Computed values

- BiGa₂In₂P₃ (R3m): r2SCAN density of states within about 0.2 eV of the Fermi energy 0.053 states/eV per atom
- CGe₄Si (P3m1), at 1.5 GPa: GFN1-xTB (tight binding) cell volume per atom 20.0 A^3/atom
- Ag₂Bi₂SeTe₃ (C2/m): PBEsol cell volume per atom 27.0 A^3/atom
- HfMg₂Pt₄ScSr₂ (C222): HSE06 density of states within about 0.2 eV of the Fermi energy 0.395 states/eV per atom
- InN₃Sc₂ (Immm), uniaxial [100] strain of +1%: r2SCAN longest Sc bond length in the first coordination shell 2.296 Å, mean transverse normal strain -0.204 %
- BeHg4Se5 (I-4), -1% biaxial strain in the (001) plane: vdW-DF2 minimum optical phonon frequency ω_min at the Γ point (imaginary modes negative) 17.76 1/cm
- AlBiF₆ (R3̄): HSE06 E_form -3.07 eV/atom
- Pd₂PtV (P4/mmm): SevenNet-l3i5 (machine-learned potential) isotropic shear modulus μ (Hill approximation) 76.46 GPa, isotropic Young's modulus in the Voigt–Reuss–Hill (VRH) scheme 203.1 GPa, elastic stiffness constant C11 259.8 GPa, elastic stiffness constant C12 164.9 GPa, elastic stiffness constant C13 163.1 GPa, elastic stiffness constant C33 275.3 GPa